First-principles data

G0W0 from r2SCAN gives CaV2O6 (I4mm) (remark: or more) a largest principal electron effective mass (G₀W₀) of 50 m0.